Computed values

formula  symmetry  system  experiment  functional  remark  result
GaAl5  P-3m1  -  -  DFT-PBEsol  -  lattice constant a 2.863 Å; unit cell dimension c 13.81 Å; ρ 3.467 g/cc; mean nearest-neighbor separation 2.830 Å
WCo<sub>5</sub>  P-62m  -  -  DFT-r2SCAN  -  ρ 11.70 g/cc; mean nearest-neighbor separation 2.486 Å; lattice constant a 4.378 Å; unit cell dimension c 4.092 Å; average W-site bond length (12 nearest neighbors) 2.542 Å
AgIn<sub>4</sub>AlTe<sub>8</sub>  P-42m  -  -  DFT-r2SCAN  -  atomic volume 35.3 Å3/atom
hcp indium metal  -  -  -  DFT (LDA)  -  bulk resistivity × MFP, basal plane 8.072 10⁻¹⁶ Ω m²; c-axis resistivity–mean free path product 6.563 10⁻¹⁶ Ω m²
In<sub>2</sub>Ga<sub>2</sub>PAs<sub>3</sub>  R3m  -  -  DFT-HSE06  -  theoretical minimum direct energy gap 0.531 eV
CsRb<sub>3</sub>Ca<sub>4</sub>As<sub>2</sub>Sb<sub>2</sub>  I4mm  -  -  vdW-DF2  -  mixing energy relative to Cs<sub>2</sub>Ca<sub>2</sub>AsSb and Rb<sub>2</sub>Ca<sub>2</sub>AsSb in the P4mm structure 2.586 meV atom⁻¹
Ta<sub>2</sub>Pd  P4/nmm  under 2 GPa pressure  -  DFT-HSE06  without LO-TO splitting  top zone-centre optical mode 201 cm-1
ZrGa<sub>2</sub>Ge  P4/mmm  -  -  DFT-PBEsol  -  bulk resistivity × MFP, basal plane 8.290 10⁻¹⁶ Ω m²; ν<sub>VRH</sub> 0.348; polycrystalline longitudinal elastic wave velocity v<sub>l</sub> 4.551 km s⁻¹; speed of sound (shear waves, polycrystal) 2.198 km s⁻¹; Θ<sub>D</sub> (elastic) 285.4 K
Sr<sub>2</sub>Cu<sub>2</sub>Zn  Immm  -  -  DFT-PBEsol  -  polycrystalline longitudinal elastic wave velocity v<sub>l</sub> 3.296 km s⁻¹; speed of sound (shear waves, polycrystal) 1.805 km s⁻¹; Θ<sub>D</sub> (elastic) 208.9 K
Lu<sub>4</sub>Al<sub>3</sub>N<sub>7</sub>  R3m  -  -  DFT-HSE06  -  formation energy per atom -1.45 eV per atom
MnPd5  P-62m  -  -  DFT-HSE06  not the ground state; without LO-TO splitting  top zone-centre optical mode 207 cm-1
BaC2  C2/m  -  -  DFT (LDA)  -  atomic volume 21.9 Å3/atom
BaCu<sub>2</sub>  P6/mmm  -  -  DFT-HSE06  -  C13 23.67 GPa; C33 47.08 GPa; C44 20.54 GPa; ν<sub>VRH</sub> 0.273; polycrystalline longitudinal elastic wave velocity v<sub>l</sub> 3.233 km s⁻¹; speed of sound (shear waves, polycrystal) 1.807 km s⁻¹
PbHgS2  P3m1  -  -  DFT-r2SCAN  -  formation energy per atom -0.34 eV per atom
Cd<sub>3</sub>HgZn<sub>2</sub>Te<sub>6</sub>  Cm  under biaxial strain of +2% in the (100) plane  -  PET-MAD-S 1.6 (machine-learned potential)  -  energy difference ΔE with respect to the unstrained lattice 3.494 meV atom⁻¹; average in-plane stress (tensile positive) 0.834 GPa
SrAl<sub>2</sub>S<sub>4</sub> (strontium thioaluminate)  I422  -  -  DD-r²SCANH  -  theoretical bandgap 5.71 eV
MnOsAl  P4/nmm  under uniaxial strain of -1% in the [100] direction  -  DFT-HSE06  -  DOS within ~0.2 eV of E<sub>F</sub> 0.455 states/eV per atom; energy difference ΔE with respect to the unstrained lattice 1.083 meV atom⁻¹; stress along the uniaxial loading direction (positive for tension) -3.240 GPa
MgO (magnesium monoxide)  R3m  -  MgO (Fm-3m): electronic permittivity = 2.95 (table mostly at 300 K); MgO (periclase, Fm-3m): refractive index = 1.73 (single crystal, visible)  r²SCAN+D4  -  lowest Γ-point phonon frequency excluding acoustic modes (imaginary reported as negative) 121.6 cm-1; average ε<sub>∞</sub> 2.832; directionally averaged long-wavelength refractive index 1.683; optical anisotropy Δn (n<sub>e</sub> − n<sub>o</sub>) 0.009
PtTeO<sub>4</sub>  I-4  -  -  DFT-PBEsol  -  C44 14.62 GPa; ν<sub>VRH</sub> 0.315; polycrystalline longitudinal elastic wave velocity v<sub>l</sub> 2.802 km s⁻¹; speed of sound (shear waves, polycrystal) 1.457 km s⁻¹; Θ<sub>D</sub> (elastic) 196.6 K
NaZnSeH  R-3m  under biaxial strain of -0.75% in the (11-20) plane  -  DFT-r2SCAN  -  lowest Γ-point phonon frequency excluding acoustic modes (imaginary reported as negative) 51.53 cm-1; average ε<sub>∞</sub> 4.620; directionally averaged long-wavelength refractive index 2.149
SnHf<sub>2</sub>SiO<sub>8</sub>  C2/m  lattice fixed to that of SnGe<sub>2</sub>SiO<sub>8</sub>  -  DFT-r2SCAN  -  mean nearest-neighbor separation 1.828 Å; average Hf-site bond length (6 nearest neighbors) 1.992 Å
Zr2AlN  R-3m  -  -  DFT-r2SCAN  -  atomic volume 16.4 Å3/atom
Li2InAlS2Se2  C2  -  -  revTPSS  doubtful: it includes the strain energy of another functional's geometry  formation energy per atom -1.07 eV per atom
TiWSSe<sub>3</sub>  P3m1  -  -  r²SCAN+D3(BJ)  -  DOS within ~0.2 eV of E<sub>F</sub> 0.312 states/eV per atom
MgV<sub>2</sub>I<sub>6</sub>  C2/m  -  -  r²SCAN+D3(BJ)  -  lowest Γ-point phonon frequency excluding acoustic modes (imaginary reported as negative) 46.73 cm-1
Ga4N2AsSb  Pmm2  -  -  DFT-HSE06  -  formation energy per atom 0.00 eV per atom
PdCu<sub>2</sub>Al  P4/mmm  -  -  vdW-DF3-opt1  -  formation energy per atom -0.41 eV per atom
BiTe<sub>3</sub>  P4/mmm  -  -  DFT-HSE06  -  theoretical bandgap 0.00 eV
SiO<sub>2</sub> (silicon(IV) oxide)  Ima2  -  -  DFT-PBEsol  -  lowest Γ-point phonon frequency excluding acoustic modes (imaginary reported as negative) 74.28 cm-1
Sr<sub>4</sub>CdCuP<sub>2</sub>As<sub>2</sub>  Pm  -  -  DFT-r2SCAN  -  lattice constant a 7.654 Å; unit cell dimension b 4.230 Å; unit cell dimension c 9.372 Å; ρ 4.331 g/cc; mean nearest-neighbor separation 2.634 Å; lattice parameter β (conventional cell) 111.1 deg
BiSbAlS4Br  Cm  -0.8% biaxial strain in the (001) plane  -  HSE06+D3(BJ)  without LO-TO splitting  top zone-centre optical mode 374 cm-1
Ir<sub>2</sub>Zn<sub>3</sub>  P-3m1  -  -  DFT-r2SCAN  without LO-TO splitting  top zone-centre optical mode 263 cm-1